{"compound": "4H-SiC", "space_group": "P63mc", "system": "interstitial H next to interstitial H, net spin 1 μB at charge -1 and 0 μB at charge -2", "method": "HSE06 + one-dimensional multiphonon theory", "remark": "one charge is never the lowest (negative U); the pair isn't bound at some charges; the carrier changes its orbital on the way; such values missed their lab check badly, and real capture can be far faster", "electron capture cross-section σ_n at 300 K via direct multiphonon emission, defect charge q = -1 before capture [cm²]": 2e-18, "electron capture cross-section σ_n at 150 K via direct multiphonon emission, defect charge q = -1 before capture [cm²]": 3.8e-19, "electron capture cross-section σ_n at 450 K via direct multiphonon emission, defect charge q = -1 before capture [cm²]": 5.8e-18, "electron trapping coefficient at 300 K via direct multiphonon emission, trap charge state -1 prior to capture [cm³/s]": 3.8e-11, "E_a of the electron capture cross section around 300 K, defect initially in charge state -1 [eV]": 0.07}
{"compound": "β-Si3N4", "space_group": "P63/m", "system": "Y on Si's site, net spin 1 μB at charge -2 and 0 μB at charge -3, in a metastable form at charge -2", "method": "r²SCAN + one-dimensional multiphonon theory with HSE06 coupling", "remark": "one charge is never the lowest (negative U); the repulsion is overstated; such values missed their lab check badly, and real capture can be far faster", "electron capture cross-section σ_n at 300 K via direct multiphonon emission, defect charge q = -2 before capture [cm²]": 1.1e-23}
{"compound": "baddeleyite-type hafnium dioxide", "system": "Au replacing Hf (Au_Hf), μ_tot(q = +2) = 1 μB, μ_tot(q = +1) = 0 μB", "method": "HSE06 + one-dimensional multiphonon theory", "remark": "the host also self-traps holes; such values missed their lab check badly, and real capture can be far faster", "direct nonradiative multiphonon hole capture cross section at T = 300 K, initial charge state +1 [cm²]": 2.1e-20, "direct nonradiative multiphonon hole capture cross section at T = 150 K, initial charge state +1 [cm²]": 1.9e-22, "direct nonradiative multiphonon hole capture cross section at T = 450 K, initial charge state +1 [cm²]": 1.9e-19, "hole capture coefficient C_p at 300 K by direct multiphonon capture, initial charge state +1 [cm³/s]": 1.4e-13, "E_a(σ_p) near 300 K, q = +1 before capture [eV]": 0.16}
{"compound": "alpha-gallium(III) nitride", "system": "interstitial Ir (Irᵢ), μ_tot(q = +2) = 1 μB, μ_tot(q = +1) = 0 μB", "method": "r²SCAN + one-dimensional multiphonon theory with HSE06 coupling", "remark": "one charge is never the lowest (negative U); other routes probably dominate; depends on where the coupling is taken; such values missed their lab check badly, and real capture can be far faster", "direct nonradiative multiphonon hole capture cross section at T = 300 K, initial charge state +1 [cm²]": 4.4e-19}
{"compound": "diamond cubic elemental silicon", "system": "Li–vacancy complex (Liᵢ–V_Si), μ_tot(q = +1) = 2 μB, μ_tot(q = 0) = 3 μB", "method": "DD-r²SCAN + one-dimensional multiphonon theory with HSE06 coupling", "remark": "the spin is unsure; from an extrapolated curve; such values missed their lab check badly, and real capture can be far faster", "direct nonradiative multiphonon hole capture cross section at T = 300 K, initial charge state 0 [cm²]": 5.8e-15}
{"compound": "InGaZnO₄ (indium gallium zinc oxide)", "space_group": "P2/m", "system": "vanadium replacing Ga, ordered cations, spin moment of 1 μB in the +1 charge state and 2 μB in the 0 charge state", "method": "DD-r²SCAN + one-dimensional multiphonon theory with HSE06 coupling", "remark": "the carrier changes its orbital on the way; from an extrapolated curve; depends on where the coupling is taken; such values missed their lab check badly, and real capture can be far faster", "direct nonradiative multiphonon hole capture cross section at T = 300 K, initial charge state 0 [cm²]": 1.9e-21}